Calculated properties

crystal; system; method; remark; quadrupole coupling C_Q of ¹⁷O [MHz]; field-gradient asymmetry η
InGaZnO₄ (amorphous, low density, 5.24 g/cm³); "O atom (bonded to 1 In and 2 Ga; 3.05 Å from the defect) at an O vacancy holding one H (charge -1; as H on metal; the missing O was bonded to 2 In and 2 Zn; nearest metals In at 1.7 Å, Zn at 1.8 Å, In at 2.1 Å, Zn at 2.3 Å and Ga at 3.4 Å)"; r2SCAN meta-GGA; "such values missed their lab check; a learned potential made the glass; it may ionize in a larger cell; metals trap two of the electrons, and in HSE06 such forms are almost never as stable as charge +1"; 4.96; 0.37